Calculated properties

Sc5 Si8 Zr3 in C2 was studied in SevenNet-0 (machine-learned potential), where its lowest zone-centre optic mode frequency (negative when imaginary) equals 86.93 1/cm.
Within MACE-MPA-0 (machine-learned potential), Bi1 Cs2 F6 In1 in Fm-3m is found to have a lowest zone-centre optic mode frequency (negative when imaginary) of -59.27 1/cm.
Within Stillinger-Weber (force field), Cd1 Te3 Zn2 in Cmc21 is found to have a lowest zone-centre optic mode frequency (negative when imaginary) of 56.99 1/cm.
Within MACE-MPA-0 (machine-learned potential), Nb2AsP in Imm2 (-1% uniaxial strain along [100]) is found to have a lowest zone-centre optic mode frequency (negative when imaginary) of 128.5 1/cm.
Within MACE-MPA-0 (machine-learned potential), S5 Se3 Zn8 in P3m1 is found to have a lowest zone-centre optic mode frequency (negative when imaginary) of 27.93 1/cm.
Within GFN1-xTB (tight binding), As2 Ga1 In1 in P3m1 is found to have a lowest zone-centre optic mode frequency (negative when imaginary) of 11.74 1/cm.
cubic gallium(III) arsenide (+1.5% uniaxial strain along [110]) was studied in GFN1-xTB (tight binding), where its lowest zone-centre optic mode frequency (negative when imaginary) equals 206.4 1/cm.
Al2 N1 P1 in R3m (-1% uniaxial strain along [1-100]) was studied in PET-MAD-S 1.6 (machine-learned potential), where its lowest zone-centre optic mode frequency (negative when imaginary) equals 167.6 1/cm.